DFT results

CsRbIrGe (P3m1) | DFT (r2SCAN) | density ρ 5.46 g/cm^3 | E_hull (compound itself excluded from the hull) 312 meV atom⁻¹ | cohesive energy (E_coh) 3.05 eV atom⁻¹ | density of states at the Fermi level 0.48 per eV per atom
3R-NbS2 | optB86b-vdW | density ρ 4.50 g/cm^3 | E_hull (compound itself excluded from the hull) 6 meV atom⁻¹ | density of states at the Fermi level 0.93 per eV per atom; vs measured: density 4.4 g/cm³ (rhombohedral, 298 K)
Sc2YNa3O6 (C2/m, monoclinic) | DFT (r2SCAN) | density ρ 3.85 g/cm^3 | E_hull (compound itself excluded from the hull) 18 meV atom⁻¹ | cohesive energy (E_coh) 5.78 eV atom⁻¹
VO5N (P2_1/m, monoclinic) | r2SCAN+rVV10 | density ρ 2.55 g/cm^3 | E_hull (compound itself excluded from the hull) 19 meV atom⁻¹ | cohesive energy (E_coh) 4.78 eV atom⁻¹
CeNiBi (P63/mmc) | r2SCAN+rVV10 | density ρ 9.49 g/cm^3 | E_hull (compound itself excluded from the hull) 151 meV atom⁻¹ | cohesive energy (E_coh) 4.55 eV atom⁻¹ | density of states at the Fermi level 0.39 per eV per atom
Pd5Hf3Na2 (P4mm, tetragonal) | r2SCAN+rVV10 | density ρ 9.51 g/cm^3 | cohesive energy (E_coh) 5.01 eV atom⁻¹ | density of states at the Fermi level 0.396 per eV per atom
BaSO4 (R3m, rhombohedral) | DFT (r2SCAN) | density ρ 4.26 g/cm^3 | cohesive energy (E_coh) 5.10 eV atom⁻¹; vs measured: BaSO4 (Pnma): cohesive energy 2929 kJ/mol (298.15 K, enthalpy of atomisation at 298 K); BaSO4 (rhombic, Pnma): density 4.5 g/cm³
Bi2OsHf4Na (I4/mcm, tetragonal) | DFT (r2SCAN) | density ρ 12.50 g/cm^3 | E_hull (compound itself excluded from the hull) 99 meV atom⁻¹ | cohesive energy (E_coh) 5.21 eV atom⁻¹ | density of states at the Fermi level 0.47 per eV per atom
NbS2Br2 (P-1) | r2SCAN+rVV10 | density ρ 4.30 g/cm^3 | E_hull (compound itself excluded from the hull) -52 meV atom⁻¹ | cohesive energy (E_coh) 4.19 eV atom⁻¹
Ru2SrGe2 (I4/mmm, tetragonal) | DFT (r2SCAN) | density ρ 7.50 g/cm^3 | E_hull (compound itself excluded from the hull) -101 meV atom⁻¹ | cohesive energy (E_coh) 4.98 eV atom⁻¹ | density of states at the Fermi level 0.36 per eV per atom
AlK5S4 (I222, orthorhombic) | DFT (r2SCAN) | density ρ 1.83 g/cm^3 | E_hull (compound itself excluded from the hull) 22 meV atom⁻¹ | cohesive energy (E_coh) 3.37 eV atom⁻¹
Ga3CuLu (I-4m2, tetragonal) | DFT (r2SCAN) | density ρ 8.74 g/cm^3 | E_hull (compound itself excluded from the hull) 13 meV atom⁻¹ | cohesive energy (E_coh) 3.78 eV atom⁻¹ | density of states at the Fermi level 0.17 per eV per atom
ZnAcSi (I4_1md, tetragonal) | DFT (r2SCAN) | density ρ 7.25 g/cm^3 | cohesive energy (E_coh) 3.85 eV atom⁻¹ | density of states at the Fermi level 0.512 per eV per atom
ThO (P4/nmm) | r2SCAN+rVV10 | density ρ 9.00 g/cm^3 | cohesive energy (E_coh) 7.43 eV atom⁻¹
Sr3O(CO4) (Pnma) | DFT (r2SCAN) | density ρ 4.93 g/cm^3 | E_hull (compound itself excluded from the hull) 57 meV atom⁻¹ | cohesive energy (E_coh) 5.66 eV atom⁻¹
TlCuS (P4/nmm) | r2SCAN+rVV10 | density ρ 8.11 g/cm^3 | E_hull (compound itself excluded from the hull) 19 meV atom⁻¹ | cohesive energy (E_coh) 3.52 eV atom⁻¹